Q: What does r²SCAN+rVV10 give for the cesium copper phosphide Cs4CuP2 [#166]?
A: The minimum Cu–P interatomic distance is 2.15 angstrom, the minimum Cs–P interatomic distance is 3.54 angstrom and the minimum Cs–Cu interatomic distance is 3.63 angstrom.